DFT-HSE06 run on Rb2FeTiO4 (space group I-4) finished: highest Γ-point phonon frequency without LO–TO splitting (HSE06) = 800 cm⁻¹, HSE06 integrated intensity of the strongest infrared band = 2950 km/mol per formula unit, total IR intensity per unit volume (HSE06) = 43.12 km/mol per Å³, fraction of the total IR intensity in the strongest line (HSE06) = 50 %, strongest IR-active phonon frequency from the HSE06 hybrid functional = 669 cm⁻¹
DFT-HSE06 run on NiAs-type magnesium selenide (space group P63/mmc) finished: highest Γ-point phonon frequency without LO–TO splitting (HSE06) = 373 cm⁻¹, HSE06 integrated intensity of the strongest infrared band = 591 km/mol per formula unit, total IR intensity per unit volume (HSE06) = 22.00 km/mol per Å³, fraction of the total IR intensity in the strongest line (HSE06) = 65 %, strongest IR-active phonon frequency from the HSE06 hybrid functional = 207 cm⁻¹